Simulation summary

Crystal  Space group  Case  Functional  Remark  Result
gas-phase dissociative electron attachment e⁻ + AlMe2(dmp) → AlMe2⁻ + dmp  -  dmp: 3-dimethylaminopropyl  B2GP-PLYP-D3(BJ)//ωB97X-D3(BJ)  not checked against measurements  thermodynamic threshold energy at 0 K 3.55 eV
p(2×2)-reconstructed clean Si(100) with buckled dimers  -  recoil ejection of Si from the surface, kick along the outward normal to the Si atom, which has 4 Si-Si bonds to the surface and lies 1.46 Å below the highest atom, 1.18 nm² cell at 0 K, one trajectory after a recoil of 10.49 eV  r2SCAN molecular dynamics  -  sphere-integrated magnetic moment on the Si after 6.46 fs 0.00 μ_B; sphere-integrated magnetic moment on the Si after 13.54 fs 0.00 μ_B; sphere-integrated magnetic moment on the Si after 20.03 fs 0.00 μ_B; sphere-integrated magnetic moment on the Si after 28.39 fs 0.11 μ_B; sphere-integrated magnetic moment on the Si after 37.37 fs 0.02 μ_B; sphere-integrated magnetic moment on the Si after 47.3 fs 0.06 μ_B
low-density a-InGaZnO4 (ρ = 5.24 g/cm³)  -  O atom (bonded to 2 Ga and 1 Zn at 1.87 to 1.99 Å), defect-free quenched configuration #2  LAK on r2SCAN geometries  such values missed their lab check; a learned potential made the glass; the sign means little, as η is near 1  ¹⁷O C_Q 3.78 MHz
rearranged form of bare C54-TiSi2(001), after adsorbing 0.6 H per nm²  -  in-plane supercell area: 1.57 nm2  r2SCAN+rVV10  from a provisional projection  mean ICOHP of the intact back bonds to Si, Ti before the modification (surface Si bonded to 1 H of the added atoms) -2.54 eV; mean ICOHP of the intact back bonds to Si, Ti after the modification (surface Si bonded to 1 H of the added atoms) -2.47 eV
amorphous In-Zn oxide (In:Zn = 1:1)  -  O atom (bonded to 3 In and 1 Zn; 3.66 Å from the defect) at interstitial H (charge -1; as a hydroxyl; nearest metals Zn at 2.0 Å, In at 2.4 Å, In at 2.7 Å, In at 2.7 Å and In at 3.0 Å)  r²SCAN  such values missed their lab check; a learned potential made the glass; metals trap two of the electrons, and in HSE06 such forms are almost never as stable as charge +1  ¹⁷O C_Q 2.35 MHz; electric field gradient asymmetry parameter 0.75
interstitial molecular H2 in amorphous Ga2O3  -  averaged over sites bordering voids, Fermi level at the bottom of the conduction band, H2 gas as reference  DD-PBE0  a learned potential made the glass; not checked against measurements  defect formation energy (DFE) for q = 0, H2 in molecular form 0.20 eV
CHC* → C2* + H* on Al/Ni-terminated NiAl(110)  -  -  harmonic transition-state theory on RPBE//rev-vdW-DF2  -  log10(kf/s⁻¹) at 200 °C 0.2; log10(kf/s⁻¹) at 300 °C 2.5; log10(kf/s⁻¹) at 400 °C 4.1; log10 of the reverse rate constant in s⁻¹ at 300 °C, per site at unit coverages 4.7
surface reaction RuO2_ads → RuO_ads + O_ads on single-crystal Ru(10-15)  -  -  harmonic transition-state theory on r2SCAN+rVV10//rev-vdW-DF2  the same calculation in rev-vdW-DF2 missed its lab check on barriers  log10(kf/s⁻¹) at 200 °C 8.8; log10(kf/s⁻¹) at 300 °C 9.5; log10(kf/s⁻¹) at 400 °C 9.9; log10 of the reverse rate constant in s⁻¹ at 300 °C, per site at unit coverages 4.1; reactive sticking coefficient at 300 °C (log10) 0.0
polar orthorhombic (Pca21) Hf0.5Zr0.5O2  -  (111) film, -1% biaxial strain, Hf16Zr16O64 SQS cell, single domain, axis 1 = long axis, axis 3 ∥ P (fluorite reference)  r2SCAN+rVV10  not checked against measurements  elastic constant C44 96 GPa; elastic constant C55 101 GPa; elastic constant C66 140 GPa
monoclinic HfO2  P2_1/c  C incorporated on the O sublattice neighboring C incorporated on the O sublattice (C_O–C_O), charge -1, spin 1/2, on the O site with 4 Hf at a mean 2.20 Å and the O site with 3 Hf at a mean 2.08 Å, about C1 symmetry, nucleus: Hf with 5 O at 2.03 to 2.21 Å and 2 C at 2.14 to 2.17 Å, 2.14 Å from the atom with the most spin  PBEsol on HSE06 geometries  hardly checked against measurements for such a metal; the orbital term is left out, and may be large; the isotropic part lacks core polarization  ¹⁷⁷Hf Fermi contact hyperfine interaction -3.99 MHz; axial hyperfine constant b of hafnium-177 with A∥ = a + 2b 1.22 MHz
baddeleyite (ZrO2)  -  Al incorporated on the Zr sublattice neighboring an O vacancy (Al_Zr–V_O), defect charge +1, O site with CN = 3, host d(O–Zr) = 2.05–2.16 Å  r²SCAN  such values missed their lab check  initial-state ΔEB(O 1s), defective minus perfect crystal, for a single atom 3.3 Å from the defect centre (lower signed value of 2 site types there) 0.18 eV; initial-state O 1s core-level binding energy shift relative to the pristine crystal for an atom 3.3 Å from the defect center (higher value of 2 inequivalent site types at that distance) 0.30 eV; initial-state ΔEB(O 1s), defective minus perfect crystal, for a single atom 3.6 Å from the defect centre (lower signed value of 2 site types there) 0.12 eV; initial-state O 1s core-level binding energy shift relative to the pristine crystal for an atom 3.6 Å from the defect center (higher value of 2 inequivalent site types at that distance) 0.30 eV; initial-state O 1s core-level shift ΔEB with respect to the perfect crystal for the atom at 3.7 Å from the defect centre 0.42 eV; initial-state O 1s core-level shift ΔEB with respect to the perfect crystal for the atom at 3.8 Å from the defect centre 0.23 eV
an adlayer of atomic Mo on Si-terminated hexagonal MoSi2(10-11)  -  1.07 nm² cell  rev-vdW-DF2  not checked against measurements; the surface itself rearranges; lies above a mixture of thinner and denser layers in rev-vdW-DF2; may be far too high, as forms that rebuild the surface were set aside  adsorbate formation energy averaged over the layer, 7.5 nm⁻², taking Mo(s) as the zero of energy for Mo 0.81 eV; adsorbate formation energy averaged over the layer, 9.4 nm⁻², taking Mo(s) as the zero of energy for Mo 0.74 eV
CF3COOH on amorphous Si3N4 (4.3 NH2 and 4.3 NH per nm²)  -  coverage 0.86 per nm², reacted: split into C2O2F3 (on Si) and H (on N), 1 O-H bond opened  HSE06-D3//r2SCAN+rVV10  not checked against measurements; one small patch, and a learned potential made the glass; the surface is metastable, as it has a lower form; other products may be lower  ΔE_ads, reactive, from the gas phase (exothermic < 0) -2.43 eV
capture of a free electron by vapor-phase Mo(CO)(PH3) with dissociation to Mo(CO)⁻ + PH3  -  -  ωB97M-V//ωB97X-D3(BJ)  not checked against measurements; a ground state's spin is unsure; spin-contaminated; the neutral has a lower form  thermodynamic threshold energy at 0 K 0.15 eV
clean W(110)  -  reaction BuSH → C4H9* + S* + H* (in which further bonds part too; BuSH = butanethiol), 1.13 nm² periodic slab model  r2SCAN+rVV10  this method missed its lab check on barriers; a lower path may exist  activation energy Ea referenced to the adsorbed state 0.81 eV; TS energy relative to separated reactants -1.35 eV
aqueous [In(C8H5O4)(OH)(H2O)4]⁺ ion  -  octahedral, singlet, ligand bound by 1 carboxyl O, protonated at carboxyl O; ligand, in any protonation state: phthalate  ωB97M-V/SMD//B3LYP-D4 with no outer waters  -  highest occupied orbital eigenvalue εH -9.770 eV; lowest unoccupied molecular orbital (LUMO) energy (state may be diffuse) 0.131 eV; ΔG_solv (implicit solvent) -353.4 kJ/mol; total dipole moment (COM origin) 10.76 D